Simulation summary

[r²SCAN on r²SCAN+rVV10 geometries] bare Ir(111), adsorbed product of the step O2 → O* + O* (O2 dissociates at its O-O bond), coverage 0.98 per nm² (remark: the product may have lower forms): Φ (with adsorbate) = 5.72 eV
[r²SCAN on r²SCAN+rVV10 geometries] TiSi2(001) (Strukturbericht C54, clean surface), reacted AlHMe2 (split into C2H6Al (on Si and Ti) and H (on Si and Ti)), surface coverage 0.64 nm⁻² (remark: the thin slab distorts; the surface is metastable, as it has a lower form; other products may be lower): Φ (with adsorbate) = 3.59 eV
[r²SCAN on r²SCAN+rVV10 geometries] clean Al(111) surface, adsorbed product of the step O2 → O* + O* (O2 dissociates at its O-O bond), surface coverage 0.91 nm⁻² (remark: the product may have lower forms): Φ (with adsorbate) = 4.02 eV
[r²SCAN on r²SCAN+rVV10 geometries] clean Co(0001) surface, intact adsorbed tBuCOOH, surface coverage 1.19 nm⁻²: Φ (with adsorbate) = 3.75 eV
[r²SCAN on r²SCAN+rVV10 geometries] clean Pt(111) surface, adsorbed atomic F, surface coverage 0.94 nm⁻²: Φ (with adsorbate) = 6.20 eV
[r²SCAN on r²SCAN+rVV10 geometries] clean Pd(111) surface, reacted F2 (split into 2 × F (on Pd)), surface coverage 0.95 nm⁻² (remark: other products may be lower): Φ (with adsorbate) = 5.74 eV
[r²SCAN on r²SCAN+rVV10 geometries] bare θ-TaN(0001), ending in Ta, reacted SiMe2(NMe2)2 (split into C4H12NSi (on Ta) and C2H6N (on Ta)), coverage 1.12 per nm² (remark: the surface is metastable, as it has a lower form; other products may be lower): Φ (with adsorbate) = 3.10 eV
[r²SCAN on r²SCAN+rVV10 geometries] clean Ru(0001) surface, intact adsorbed SiBr4, surface coverage 0.99 nm⁻² (remark: at best metastable, as a reacted form is lower): Φ (with adsorbate) = 4.13 eV